Computed values

Crystal	Space group	Case	Functional	Remark	Isotropic component of the germanium-73 hyperfine tensor [MHz]	⁷³Ge dipolar hyperfine constant T (A∥ = a_iso + 2T) [MHz]
diamond-cubic Ge	Fd-3m	Cd on Ge's site, at the measured lattice, charge -1, spin 1/2, about Cs symmetry, nucleus: Ge with 3 Ge at 2.42 to 2.43 Å and 1 Cd at 2.51 Å, 4.15 Å from the atom with the most spin	PBEsol on HSE06 geometries	probably depends on the cell's size; sensitive to the k-mesh; rough, as it's sensitive to the k-mesh; the isotropic part lacks core polarization	1.86	-0.32